DFT results

[r2SCAN+rVV10] Cs2LiScCl6 [P-3m1]: energy of hydrolysis to HCl = 0.32 eV per H₂O
[r2SCAN+rVV10] Ag1 Cl5 Fe1 [P-1, #2], anion: Cl: energy of hydrolysis to HCl = 0.27 eV per H₂O
[r2SCAN+rVV10] Cl3 Ni1 Tl1 [Pm-3m, #221], anion: Cl: energy of hydrolysis to HCl = 0.31 eV per H₂O
[r2SCAN+rVV10] Cl6 Gd1 Na1 Rb2 [P4/mnc, #128] (remark: the crystal is unstable): energy of hydrolysis to HCl = 0.18 eV per H₂O
[rev-vdW-DF2] Cl9 K2 Ta3 [C2/m, #12]: energy of hydrolysis to HCl = -0.71 eV per H₂O
[r²SCAN] monoclinic cesium tin chloride [P21/c, #14], anion: Cl, start: crystal: energy of hydrolysis to HCl = 0.62 eV per H₂O